The complex formed by Ga-site Fe and a Li interstitial defect in GaN (gallium(III) nitride) (charge 0, spin 2, about Cs symmetry, nucleus: Ga with 4 N at 1.92 to 2.00 Å and 1 Li at 2.36 Å, 3.39 Å from the atom with the most spin, mean of 2 alike) was studied in PBEsol on HSE06 geometries, where its quadrupole coupling eQVzz/h of ⁶⁹Ga equals 17.1 MHz and its net spin on the atom (in its Voronoi cell) equals 0.006 electrons.